Computed values

ZnCuHf2 (Amm2) by r²SCAN => Hf 5d PDOS at EF (states/eV/Hf atom) 1.31, Cu 3d PDOS at EF (states/eV/Cu atom) 0.18, Zn 3d PDOS at EF (states/eV/Zn atom) 0.028
Pd2Zr2P3 (C2/m) by r²SCAN => unscreened intraband plasma energy 2.65 eV, minimum principal-axis bare plasma energy ħω_p,min 2.35 eV, lowest plasmon energy 19.21 eV, αs (opaque sample) 47 %, daylight transmission at 10 nm thickness 25 %, width of the hyperbolic frequency range 0.00 eV
Ag5CuMg2 (Pbam) by r²SCAN => ε″ (interband, 3 eV) 7.6, ε″ (interband, 5 eV) 3.5
Rh5Mg2GeSi2 (P4/mbm) by r²SCAN => ε″ (interband, 3 eV) 12, ε″ (interband, 5 eV) 8.3
Sn4Ag4Y3 (Immm) by r²SCAN => average Y Bader charge 1.66 e, average Ag Bader charge -0.53 e, average Sn Bader charge -0.72 e
In3Nb12Si (Pmmm) by r²SCAN => unscreened plasma frequency 3.00 eV, r.m.s. Fermi speed 2.13 ×10⁵ m/s, product of electrical resistivity ρ and carrier mean free path λ 13.2 ×10⁻¹⁶ Ω m², minimum unscreened plasma frequency 2.81 eV, plasma frequency along the direction where it is highest 3.12 eV, resistivity–mean free path product along the best axis 12.3 ×10⁻¹⁶ Ω m²
Pd2NbTaB2 (Amm2) by r²SCAN => average Ta Bader charge 1.56 e, average Nb Bader charge 1.45 e, average Pd Bader charge -0.61 e, average B Bader charge -0.89 e
MgLaB (Cmcm) by r²SCAN => average La Bader charge 1.07 e, average Mg Bader charge -0.26 e, average B Bader charge -0.82 e
C9H16N2O7S (P2_1) by r2SCAN+rVV10 => m*_DOS (electrons) 6.1 m_e, conduction-band effective DOS at 300 K 3.7e+20 cm⁻³, CB1–CB2 separation 0.00 eV, mh 7.0 m_e, valence-band density-of-states effective mass 7.3 m_e, effective density of states in the valence band at 300 K 4.9e+20 cm⁻³
RhTl2Rb2O6 (C2/m) by HSE => maximum absolute site-projected moment within Rh spheres 0.62 μB
LiAgSc2Se4 (P2/m) by r²SCAN => electronic band gap at the r2SCAN level without SOC 1.24 eV
IrTl2Li2O6 (C2/m) by r²SCAN => average Li Bader charge 0.91 e, average Tl Bader charge 1.38 e, average Ir Bader charge 1.90 e, average O Bader charge -1.08 e
YLaTl2Se4 (P2/m) by r2SCAN+rVV10 => cell volume per atom 30.1 A^3/atom
NpAc2Tl3S6 (C2/m) by r2SCAN+rVV10 => mh* (∥ b) 13 m_e, valence-band hole effective mass at an angle of 7° to a 17 m_e
TcH3C2O2Cl2 (P-1) by r2SCAN+rVV10 => average Tc Bader charge 1.50 e, average H Bader charge 0.09 e, average C Bader charge 0.79 e, average O Bader charge -1.18 e, average Cl Bader charge -0.49 e
SnEuF7 (P2_1/c) by r²SCAN => m(Eu) 5.87 μB